Simulation summary

amorphous InGaZnO₄ (a-InGaZnO₄), In atom (bonded to 5 O; 3.95 Å from the defect) at an O vacancy holding one H (charge -1; as H on metal; the missing O was bonded to 1 In, 1 Ga and 1 Zn; nearest metals Zn at 2.0 Å, In at 2.1 Å, Ga at 2.2 Å, Ga at 2.6 Å and Ga at 2.9 Å)
functional: DFT (r2SCAN)
remark: such values missed their lab check, which had only other elements; a learned potential made the glass; it may ionize in a larger cell; metals trap two of the electrons, and in HSE06 such forms are almost never as stable as charge +1
¹¹⁵In NMR quadrupolar coupling parameter C_Q: -173 MHz
electric-field-gradient (EFG) asymmetry η: 0.70

amorphous 3:1:2 indium-gallium-zinc oxide, In atom (neighbours O at 2.10, 2.20, 2.23, 2.24 and 2.25 Å; H at 1.96 Å; nearest metal Zn at 3.08 Å; 1.96 Å from the defect) at an O vacancy holding one H (charge -1; as H on metal; the missing O was bonded to 3 In; nearest metals In at 1.5 Å, In at 2.2 Å, Ga at 2.5 Å, In at 2.7 Å and In at 3.5 Å)
functional: HSE06 on r²SCAN geometries
remark: such values missed their lab check, which had only other elements; a learned potential made the glass; it may ionize in a larger cell; metals trap two of the electrons, and in HSE06 such forms are almost never as stable as charge +1; includes a lasting rearrangement of the glass
¹¹⁵In NMR quadrupolar coupling parameter C_Q: -167 MHz
electric-field-gradient (EFG) asymmetry η: 0.37

amorphous 10:1:1 indium-gallium-zinc oxide, In atom (bonded to 5 O; to 6 O without the defect; 2.34 Å from the defect) at an O vacancy holding two H (charge +2; as one H on metal and a hydroxyl; the missing O was bonded to 4 In; nearest metals In at 2.1 Å, In at 2.2 Å, In at 2.3 Å, In at 2.3 Å and In at 3.4 Å)
functional: LAK on r²SCAN geometries
remark: such values missed their lab check, which had only other elements; a learned potential made the glass
¹¹⁵In NMR quadrupolar coupling parameter C_Q: 269 MHz